Computed values

Calculations on a C atom (in a molecule with no bond to the surface; bonded to 3 C and Hf; one of 2 alike) of intact adsorbed Hf(MeCp)2Me(OMe) on a-SiO<sub>2</sub> (4.1 Si-CH<sub>3</sub>/nm²) (surface coverage 0.69 nm⁻²) with r²SCAN ΔSCF on r²SCAN+rVV10 geometries (remark: not checked against measurements; one small patch, and a learned potential made the glass) yield an initial-state part of the C 1s shift (relative to C bonded to 3 C and Hf in gaseous Hf(MeCp)2Me(OMe)) of -0.29 eV and a final-state (screening) part of the C 1s shift (relative to C bonded to 3 C and Hf in gaseous Hf(MeCp)2Me(OMe)) of -0.60 eV.